DFT results

With r²SCAN, we obtain for Ag₆BaZn₂ (space group P4/mmm) an average Bader volume of Ba of 27.2 Å3, an average Bader volume of Ag of 20.0 Å3 and an average Bader volume of Zn of 19.4 Å3.